Simulation summary

Calculations on VMn2BiO7 in Cm, No. 8 (biaxial ε∥ = -2%, (001) plane) with DFT (PBE) (remark: doubtful) yield an effective mass of electrons of 1.32 m₀.
With DFT (PBEsol), we obtain for RbTlTe in Pnma an effective mass of electrons of 0.57 m₀.
With GFN1-xTB (tight binding), we obtain for an isolated sheet of MoSe2 an effective mass of electrons of 0.59 m₀.
Calculations on SnTiBa2O6 in Pmm2, No. 25 (under an applied pressure of 6 GPa) with DFT (PBE) yield an effective mass of electrons of 0.36 m₀.
Calculations on Sn2PbBaO6 in P4/mmm, No. 123 with DFT (PBE) yield an effective mass of electrons of 0.20 m₀.
With DFT (PBEsol), we obtain for CrCaCl5 in C2/c, No. 15 (at the lattice parameters of CaTiCl5) (remark: doubtful) an effective mass of electrons of 1.22 m₀.
Calculations on cubic perovskite SnCaO3 in Pm-3m, No. 221 with DFT-LDA yield an effective mass of electrons of 0.22 m₀.
With PBEsol+D3(BJ), we obtain for beta-GaSe in P63/mmc, No. 194 an effective mass of electrons of 0.10 m₀. Experiment gives GaSe (P63/mmc) an electron mass of 1.6 m_e (hexagonal, along c).
Calculations on high quartz (SiO2) (biaxial ε∥ = +2%, (11-20) plane) with PBE+D3(BJ) yield an effective mass of electrons of 0.53 m₀. Experimentally, SiO2 (amorphous) has an electron mass of 0.5 m_e (film, tunnelling effective mass, thermally grown thin oxide, Fowler-Nordheim tunnelling).
Calculations on TiHfPb2O6 in P4mm, No. 99 (+1.5% biaxial strain parallel to (100), zero out-of-plane strain) with PBEsol+U yield an effective mass of electrons of 0.33 m₀.
With DFT (PBE), we obtain for InAl3N4 in Pm-3m, No. 221 (under an applied pressure of 9 GPa) an effective mass of electrons of 0.37 m₀.
With PBEsol+D3(BJ), we obtain for SnLiCsN2 in P-4m2, No. 115 an effective mass of electrons of 0.21 m₀.
With r2SCAN meta-GGA, we obtain for Al3Sc2B3N8 in Pm, No. 6 (remark: doubtful) an effective mass of electrons of 1.45 m₀.
With mBJ, we obtain for Sn3SiO8 in R-3, No. 148 (uniaxially strained by +3% along [11-20]) an effective mass of electrons of 0.25 m₀.
With DFT (PBE), we obtain for PbF2 in Fm-3m (-2.4% biaxial strain in the (001) plane) an effective mass of electrons of 0.70 m₀.
With DFT (PBE), we obtain for ScInCu2O4 in P-3m1, No. 164 (biaxial ε∥ = +0.75%, (11-20) plane) an effective mass of electrons of 0.47 m₀.
Calculations on TiHfMg2O6 in Fm-3m, No. 225 with r2SCAN meta-GGA yield an effective mass of electrons of 0.32 m₀.
With DFT-LDA, we obtain for NaHNb2O6 in R3, No. 146 an effective mass of electrons of 1.14 m₀.
With DFT-LDA, we obtain for pretulite (ScPO4) (biaxial ε∥ = -1%, (001) plane) (remark: doubtful) an effective mass of electrons of 1.68 m₀.
With DFT (PBEsol), we obtain for GeSi4C5 in R3m, No. 160 an effective mass of electrons of 0.32 m₀.
With DFT (PBE), we obtain for 8H-SiC (uniaxially strained by +1.5% along [11-20], zero transverse strain) an effective mass of electrons of 0.39 m₀. In experiments on unstrained SiC (α, P63mc), the electron mass is 0.6 m_e (averaged effective mass).
Calculations on cubic TaNaO3 (biaxial ε∥ = +2%, (001) plane) with DFT (PBEsol) (remark: doubtful) yield an effective mass of electrons of 0.40 m₀.
With DFT (PBE), we obtain for α-MgH2 in P42/mnm (at 16 GPa) an effective mass of electrons of 0.62 m₀.
Calculations on ZrSnSrBaO6 in Pmmm, No. 47 with r2SCAN meta-GGA yield an effective mass of electrons of 0.40 m₀.